Calculated properties

LAK with a full core hole on r²SCAN geometries run on low-density amorphous InGaZnO₄ (4.75 g/cm³), O atom (neighbours Ga at 1.85 Å (which has 4 O), In at 2.13 Å (5 O), In at 2.14 Å (5 O)), pristine structure from quench run 1, 1 eV line broadening, absolute energy scale set by the measured peak of ZnO (remark: not checked against measurements; a learned potential made the glass) finished: peak cross-section of the O K-edge absorption (1st of 4 peaks) = 0.89 Mb, peak cross-section of the O K-edge absorption (2nd of 4 peaks) = 0.99 Mb, peak cross-section of the O K-edge absorption (3rd of 4 peaks) = 0.53 Mb, peak cross-section of the O K-edge absorption (4th of 4 peaks) = 0.59 Mb
r²SCAN-D4//ωB97X-D3(BJ) run on gaseous FeO(OH)2, name: dihydroxooxoiron finished: electronic energy of the triplet relative to the quintet = 0.23 eV
rev-vdW-DF2//r²SCAN+rVV10 run on hydroxylated wurtzite ZnO(0001), with 5.6 bridging OH per nm², reaction O-H* + SnBr4 → O-SnBr3* + HBr (first ligand exchange), 1.08 nm² cell (remark: r2SCAN+rVV10 missed its lab check on barriers; a higher saddle may lie on the way; the polar slab has an unscreened field; the saddle covers only a later part of the step; the saddle may be that of another motion) finished: activation barrier (from the adsorbed state) = 2.09 eV, transition-state energy (relative to the separated reactants) = -0.38 eV, reverse barrier (from the adsorbed products) = 0.04 eV, overall barrier (largest rise from any state to a later one, desorption included) = 2.41 eV
HSE06 on r²SCAN geometries run on amorphous indium zinc oxide with an atomic In:Zn ratio of 1:2, O atom (bonded to 2 In and 2 Zn at 2.05 to 2.20 Å), non-defective cell, melt-quench realization 2 (remark: such values missed their lab check; a learned potential made the glass) finished: quadrupole coupling C_Q of ¹⁷O = 3.13 MHz
r2SCAN run on initially bare Cu(111), then modified (added F: 4.6 per nm²), recoil ejection of CuF from the surface, kick along the outward normal to the group CuF as a whole with ligands that it shared with its neighbours, which has 9 Cu-Cu and 2 F-Cu bonds to the surface and whose Cu lies 1.45 Å below the highest atom, 0.66 nm² cell at 0 K (remark: this method missed its lab check on differences between elements' cohesive energies) finished: frozen-atom removal energy (to take neutral CuF far away with every atom frozen) = 5.21 eV
r2SCAN run on amorphous indium zinc oxide with an atomic In:Zn ratio of 1:1, O atom (bonded to 3 In and 1 Zn; 3.49 Å from the defect) (the higher in coupling of 2 such) at an O vacancy (charge 0; the missing O was bonded to 1 In and 3 Zn; nearest metals Zn at 1.5 Å, Zn at 1.7 Å, Zn at 1.7 Å, Zn at 2.7 Å and In at 3.0 Å) (remark: such values missed their lab check; a learned potential made the glass; it may ionize in a larger cell; includes a lasting rearrangement of the glass; the sign means little, as η is near 1) finished: quadrupole coupling C_Q of ¹⁷O = 2.82 MHz, field-gradient asymmetry η = 0.95
r²SCAN on HSE06 geometries run on 4H-SiC [P63mc], F on C's site next to a vacancy of Si, 4H polytype, charge +1, spin 1, on the hexagonal site of Si and the quasi-cubic site of C, about Cs symmetry, nucleus: C with 3 Si at 1.83 Å, with the most spin, mean of 3 alike finished: net spin on the atom (in its Voronoi cell) = 0.531 electrons
HSE06 run on a Si vacancy near the interface of SiO2 on Si0.75Ge0.25(001) strained to Si, 3.3 Å into the Si0.75Ge0.25 from interface 2, at a site bonded to 1 Ge + 3 Si, Fermi level at the VBM of Si0.75Ge0.25, against Si (remark: one site in one model; a nearby site is lower; a lower state of another sort isn't counted; not converged with the cell's size; not checked against measurements) finished: formation energy (charge +1) = 3.40 eV
ωB97M-V/SMD//B3LYP-D4 run on second transition state in the aqueous cleavage of the Si-N bond of Si(NHSiH3)2(NH2)-NHSiH3 (a cluster model of silicon nitride) by water, 3 further explicit waters, in pure water, associative path; at this point: 2 H transfers finished: Si-N Wiberg bond order (bond to the leaving group) = 0.50, intrinsic atomic orbital charge on the central Si = 1.72 e, intrinsic atomic orbital charge on the leaving N = -1.03 e
harmonic transition-state theory on rev-vdW-DF2 run on *N₂H₄ + *Cl → *NH₂NH + *HCl on Mo(321) (remark: this method missed its lab check on barriers; only an estimate, as no saddle converged) finished: log10 of the forward rate constant in s⁻¹ (200 °C, per site at unit coverages) = -6.7, log10 of the forward rate constant in s⁻¹ (300 °C, per site at unit coverages) = -3.1, log10 of the forward rate constant in s⁻¹ (400 °C, per site at unit coverages) = -0.6, log10 of the backward rate constant in s⁻¹ (300 °C, per site at unit coverages) = 9.8
r²SCAN ΔSCF on r²SCAN+rVV10 geometries run on bare (1̄11) surface of monoclinic HfO₂, C atom (in C5HF6O2; bonded to O and 2 C; one of 2 alike) of reacted hexafluoroacetylacetone (enol) (split into C5HF6O2 (on Hf) and H (on O)), at a coverage of 0.76/nm² (remark: its lab check passed, but had no case like this; other products may be lower; less sure, as electrons probably drifted into a level that the hole pulls down) finished: core-level C 1s binding energy (from the vacuum level of the adsorbate-free surface, calibrated to one measured line) = 292.91 eV
r2SCAN run on substitutional fluorine impurity (F_O) in amorphous In-Ga-Zn-O of composition In:Ga:Zn = 3:1:1, charge -1, as a fluoride ion, with two electrons trapped near it, with F bonded to In at 2.22 Å, In at 2.25 Å, In at 2.29 Å (remark: a learned potential made the glass; the ion has left its site, so it's more like an interstitial near a neutral vacancy; in a larger cell the conduction band may take its electrons) finished: highest harmonic wavenumber of the defect's atoms, with the host held = 383 cm-1, Bader charge of that F = -0.81 e